{"compound": "the aqueous cleavage of the Si-H bond of SiH(SiH3)2-H (a cluster model of silicon) by OH⁻", "system": "1 further explicit water, etchant at 1 mol/L, associative path", "method": "r2SCAN-D4/SMD//B3LYP-D4", "remark": "this method missed its lab check; the change with temperature is unreliable; with so few waters the separated reactants lie too high, so the etchant seems too reactive", "log10 of the Eyring rate per bond in s⁻¹ (80 °C, 1 mol/L of etchant)": 6.0}
{"compound": "underdense amorphous InGaZnO4 of density 5.53 g/cm³", "system": "O atom (bonded to 1 In and 2 Ga at 1.84 to 2.20 Å), defect-free, quenched sample 8", "method": "HSE06 on r2SCAN geometries", "remark": "such values missed their lab check; a learned potential made the glass", "quadrupole coupling C_Q of ¹⁷O [MHz]": 6.09}
{"compound": "beta-Si3N4", "system": "germanium substituting for nitrogen, charge 0, spin 1/2, on the N site with 3 Si at a mean 1.73 Å, about C3h symmetry, nucleus: Si with 4 N at 1.71 to 1.74 Å, 4.4 Å from the atom with the most spin, mean of 6 alike", "method": "PBEsol on HSE06 geometries", "remark": "this charge is never the stable one; the isotropic part lacks core polarization", "isotropic ²⁹Si hyperfine coupling a [MHz]": -4.97, "axial ²⁹Si hyperfine coupling b (A∥ = a + 2b) [MHz]": -0.52}
{"compound": "gaseous SiEt(OMe)3", "system": "name: ethyltrimethoxysilane", "method": "PBE0-D3(BJ)//ωB97X-D3(BJ)", "remark": "not checked against measurements", "vertical ionization energy [eV]": 9.55, "adiabatic ionization energy [eV]": 8.76}
{"compound": "adsorbed COH on Cu(111)", "method": "optB88-vdW//rev-vdW-DF2", "remark": "the same calculation in rev-vdW-DF2 missed its lab check", "formation energy (against CH4(g), H2O(g) and H2(g)) [eV]": 2.82}
{"compound": "short-circuited ZrB2(0001)/Al0.75Sc0.25N(0001)/ZrB2(0001) capacitor with a wurtzite film and B-terminated electrodes", "system": "8 cation planes thick, ordered alloy with zigzag chains of the rarer cation, AlB2-type ZrB2 strained to fit the film, abrupt single-domain model", "method": "TASK on r2SCAN+rVV10 geometries", "remark": "the same calculation in HSE06 missed its lab check", "electron barrier (interface that the polarization points away from) [eV]": 2.06, "electron barrier (interface that the polarization points toward) [eV]": 3.35, "hole barrier (interface that the polarization points away from) [eV]": 2.89, "hole barrier (interface that the polarization points toward) [eV]": 1.60}
{"compound": "Gd,Ti-codoped polar orthorhombic (Pca2_1) HfO2 with Gd on 6.25% and Ti on 3.12% of the cation sites and compensating vacancies on 1.56% of the O sites", "system": "stress-free, one quasi-random Hf29Gd2TiO63 cell, uniform polarization reversal through the tetragonal structure", "method": "r2SCAN", "remark": "not checked against measurements; the tetragonal structure is distorted", "switching barrier [meV per formula unit]": 46.0, "energy of the reversed state relative to the start, with the dopants left in place [meV per formula unit]": 2.9, "spontaneous polarization (half the charge switched along c) [μC/cm²]": 46.8}
{"compound": "C5H6(ad) → C5H5(ad) + H(ad) on the (110) facet of Mo", "method": "optB88-vdW//rev-vdW-DF2", "remark": "not checked against measurements", "reaction energy (each species adsorbed separately) [eV]": -0.66}
{"compound": "methylated amorphous SiO2 with 2.8 Si-CH3/nm² and 1.4 OH/nm² (model of SiOCH)", "system": "(1-ethyl-1,4-cyclohexadiene)(ethylbenzene)ruthenium adsorbed on a full inhibitor layer of butylphosphonic acid (bound by BuPO3H2 + OH* → PC4H10O3* + H2O; 0.7 per nm²), 1.45 nm² cell", "method": "rev-vdW-DF2//r2SCAN+rVV10", "remark": "not checked against measurements; one patch of a glass that a learned potential made; the slab may have a lower form", "molecular adsorption energy (negative if bound) [eV]": -0.85}
{"compound": "reaction ClO2F(g) + e⁻ → ClO2(g) + F⁻(g)", "method": "CCSD(T)//ωB97X-D3(BJ)", "remark": "not checked against measurements", "thermochemical threshold energy at 0 K [eV]": -1.24}
{"compound": "the gas-phase dissociative electron attachment e⁻ + Ni(PF3)3 → Ni(PF3)2⁻ + PF3", "method": "r2SCAN-D4//ωB97X-D3(BJ)", "remark": "not checked against measurements; the double hybrid and the other functionals disagree", "thermochemical threshold energy at 0 K [eV]": 0.58}
{"compound": "H3PO4 attack on cluster-modeled low-k organosilicate (Si(CH3)2(OH)-OH) in water with Si-O bond rupture", "system": "3 further explicit waters, etchant at 1 mol/L, direct path with no adduct", "method": "LC-ωPBE-D3(BJ)/SMD//B3LYP-D4", "remark": "this method missed its lab check; the change with temperature is unreliable", "log10 of the Eyring rate per bond in s⁻¹ (80 °C, 1 mol/L of etchant)": -2.6, "log10 of the Eyring rate per bond in s⁻¹ (160 °C, 1 mol/L of etchant)": -1.6}
{"compound": "gaseous SbH2(NH2)⁺", "system": "doublet, cation of: amidodihydridoantimony", "method": "ωB97X-D3(BJ)", "zero-point energy [eV]": 1.067, "lowest harmonic wavenumber [cm-1]": 356, "highest harmonic wavenumber [cm-1]": 3634}
{"compound": "bare W(110) facet", "system": "reaction CoCp(CO)2 → Co(C5H5)(CO)* + CO* (dissociative adsorption), 1.13 nm² cell", "method": "rev-vdW-DF2//r2SCAN+rVV10", "remark": "not checked against measurements", "adsorption energy before reaction (negative if bound) [eV]": -4.10, "reaction energy (from the separated reactants to the product) [eV]": -4.45, "reaction energy (from the separated reactants to the product, at the best site found) [eV]": -4.77}
{"compound": "ordered Hf0.5Zr0.5O2", "space_group": "No. 7", "system": "complex of an oxygen vacancy defect and an interstitial hydrogen atom, polar orthorhombic phase, Hf and Zr in alternate (001) planes, charge +1, on the O site with 2 Hf at 2.04 to 2.14 Å and 1 Zr at 2.17 Å, atom: O with 2 Hf at 2.10 to 2.31 Å and 2 Zr at 2.17 to 2.23 Å, 2.4 Å from the defect", "method": "HSE06 ΔSCF on r2SCAN geometries", "remark": "such values missed their lab check; the H fills the vacancy", "core-level O 1s binding-energy shift (relative to the same site in the perfect crystal) [eV]": 0.29, "core-level O 1s binding-energy shift (relative to the mean over O's sites in the perfect crystal) [eV]": 0.53}
{"compound": "Al3YN4", "space_group": "No. 8", "system": "carbon substituting for aluminum, an ordered alloy, on the 2a site with 4 N neighbours at a mean 1.96 Å", "method": "DD-RSH-CAM", "remark": "this method missed its lab check", "transition level above valence band (+1/-1) [eV]": 3.03, "transition level below conduction band (+1/-1) [eV]": 1.24}